DFT results

Crystal, Space group, Case, Functional, Average nearest-neighbour interatomic distance [Å], Average C-site bond length (first coordination sphere) [Å]
Fe2GeC4, No. 227, on the lattice of Fe2GeO4, PBEsol, 1.969, 1.955